Computed values

Within DFT-PBEsol, FeAu2Ga in Fm-3m (remark: not the ground state) is found to have a lowest zone-center optical phonon frequency (negative if imaginary) of 92.46 cm⁻¹.